Computed values

sarcopside Fe3(PO4)2 (P21/c) | HSE | calculated smallest direct band-gap energy E_g,dir 3.95 eV | theoretical density 3.90 g/cm^3 | E_compound − E_competing phases -31 meV/atom; vs experiment: density = 3.94 g/cm³ (sarcopside, calculated from X-ray cell)
BiGeTe3 (No. 148) | HSE | calculated smallest direct band-gap energy E_g,dir 0.89 eV
1T-HfS2 (P-3m1) | HSE | calculated smallest direct band-gap energy E_g,dir 2.82 eV | calculated SOC-corrected band gap 1.84 eV; vs experiment: band gap = 2.0 eV (indirect)
Ti3W(PO4)6 (R3) | HSE | calculated smallest direct band-gap energy E_g,dir 3.99 eV
Tl3AsO4 (P63) | HSE | calculated smallest direct band-gap energy E_g,dir 3.59 eV
Hg3Cs2Se4 (No. 72) | HSE | calculated smallest direct band-gap energy E_g,dir 2.26 eV; vs experiment: band gap = 2.1 eV
CdTiB2O6 (No. 148) | HSE | calculated smallest direct band-gap energy E_g,dir 4.59 eV | calculated SOC-corrected band gap 4.46 eV
cesium zinc orthophosphate (No. 33) | HSE | calculated smallest direct band-gap energy E_g,dir 6.06 eV | calculated SOC-corrected band gap 6.06 eV